First-principles data

With r2SCAN, we obtain for the (1 0 -1) surface of P2PtSi3 in P1 (remark: may be polar) a surface energy per unit area of 1.43 J m⁻². With r2SCAN, we obtain for the (2 1 3) surface of platinum silicide (Pt2Si) in I4/mmm a surface energy per unit area of 1.52 J m⁻². Calculations on the (01-12) surface of Th-Mn-Co compound Th2Mn2Co15 in R-3m with r2SCAN yield a surface energy per unit area of 2.09 J m⁻². With r2SCAN, we obtain for the (1 1 0) surface of indium aluminum nitride (InAl2N3) in Cmc21 a surface energy per unit area of 1.94 J m⁻². With r2SCAN, we obtain for the (110) surface of CsVN2 in Fd-3m a surface energy per unit area of 1.22 J m⁻². With r2SCAN, we obtain for the (10-10) surface of ScMgIn in P63/mmc a surface energy per unit area of 1.15 J m⁻². Calculations on the (0 1 0) surface of Ba4InO8Sb in Cmmm with r2SCAN yield a surface energy per unit area of 0.57 J m⁻². With r2SCAN, we obtain for the (1 0 2) surface of ThCr2Si2-type Co2LaSi2 in I4/mmm a surface energy per unit area of 1.56 J m⁻². With r2SCAN, we obtain for the (0 1 0) surface of magnesium zinc sulfide (Mg3ZnS4) in Pmn21 a surface energy per unit area of 0.55 J m⁻². Calculations on the (0 0 1) surface of As2In2ORb2 in C2/m with r²SCAN+rVV10 yield a surface energy per unit area of 0.28 J m⁻². Calculations on the (1 0 2) surface of lithium copper indium selenide (LiCuIn2Se4) in I-4 with r2SCAN yield a surface energy per unit area of 0.48 J m⁻². With r2SCAN, we obtain for the (1 1 0) surface of spinel Ga2O4Zn a surface energy per unit area of 1.65 J m⁻². Calculations on the (1 0 0) surface of strontium magnesium oxide (SrMgO2) in Pnma with r2SCAN yield a surface energy per unit area of 1.17 J m⁻². With r2SCAN, we obtain for the (102) surface of Zr3Cr2Ga6 in Pmmn a surface energy per unit area of 1.61 J m⁻². Calculations on the (110) surface of RbSc2F7 in Cmmm with r2SCAN (remark: perhaps lowered by a distortion) yield a surface energy per unit area of 1.20 J m⁻². With r2SCAN, we obtain for the (1 3 1) surface of Mn-Pt compound MnPt4 in Cmmm a surface energy per unit area of 1.93 J m⁻². Calculations on the (0 1 0) surface of CaO6Si2V in C2/c with r²SCAN+U yield a surface energy per unit area of 1.20 J m⁻². With r2SCAN, we obtain for the (0 1 0) surface of calcium cobalt phosphide (CaCo5P3) in Cmcm a surface energy per unit area of 1.83 J m⁻². Calculations on the (1 2 -2) surface of GeSi7 in P1 with r2SCAN (remark: may be polar) yield a surface energy per unit area of 1.61 J m⁻². Calculations on the (1 0 1) surface of MAB phase AlB2Mn2 in Cmmm with r2SCAN yield a surface energy per unit area of 2.12 J m⁻². With r2SCAN, we obtain for the (1 0 1) surface of Zr-Mn-Cu compound Zr4MnCu in I422 a surface energy per unit area of 1.73 J m⁻². Calculations on the (111) surface of Ba3RuO6 in P21/c with r2SCAN yield a surface energy per unit area of 0.49 J m⁻². With r2SCAN, we obtain for the (2 2 1) surface of monoclinic Gd2MoO6 a surface energy per unit area of 0.89 J m⁻². With r2SCAN, we obtain for the (1 1 0) surface of zinc beryllium selenide (ZnBe3Se4) in I-42m a surface energy per unit area of 0.52 J m⁻². With r2SCAN, we obtain for the (1 1 0) surface of half-Heusler LiMgP in F-43m a surface energy per unit area of 0.85 J m⁻². Calculations on the (110) surface of Cu5O2(AsO4)2 in P-1 with r2SCAN yield a surface energy per unit area of 0.46 J m⁻². With r²SCAN+rVV10, we obtain for the (1 1 0) surface of lead platinum oxide (Pb2PtO4) in Pbam a surface energy per unit area of 0.54 J m⁻². Calculations on the (1 1 4) surface of Hf-Ti-Ru compound HfTiRu2 in P4/mmm with r2SCAN yield a surface energy per unit area of 2.80 J m⁻². Calculations on the (1 0 3) surface of Ca7Ge3N2 in I4/mmm with r2SCAN yield a surface energy per unit area of 0.57 J m⁻². With r2SCAN, we obtain for the (0 1 0) surface of copper technetium iodide (Cu2TcI6) in P21/c a surface energy per unit area of 0.04 J m⁻². Calculations on the (01-12) surface of silver cadmium fluoride (Ag6CdF12) in R-3 with r2SCAN yield a surface energy per unit area of 0.34 J m⁻². Calculations on the (0 2 1) surface of Hf-Mo-Zn compound Hf3MoZn2 in Cmmm with r2SCAN yield a surface energy per unit area of 2.05 J m⁻².